First-principles data

Compound	Space group	System	Method	Remark	Top optical phonon [cm⁻¹]
LaAlWO6	P312, no. 149	-	r²SCAN	without LO-TO splitting	823
Be2SnSiAs4	I-4, no. 82	(110)-plane biaxial strain: +1.6%	PBEsol	without LO-TO splitting	539